Simulation summary

| Crystal | Symmetry | Method | Transverse speed of sound in a polycrystal [km/s] | Elastic Debye temperature [K] |
|---|---|---|---|---|
| Zn4Te3Se | P-43m, no. 215 | Stillinger-Weber (force field) | 2.148 | 239.1 |
| LaScAs2 | P4/mmm | PET-OMAD-S (machine-learned potential) | 2.260 | 257.4 |
| SrCa | P4/mmm, no. 123 | DFT-PBEsol | 1.721 | 159.6 |
| La2PSe | P4/mmm | PET-OMAD-S (machine-learned potential) | 1.943 | 216.4 |